tetragonal Pb2ZrTiO6 (110) [perovskite (100)]/rhombohedral KYS2 (10-14) by r2SCAN+rVV10 with HSE06 band edges → valence offset (film less substrate) -1.03 eV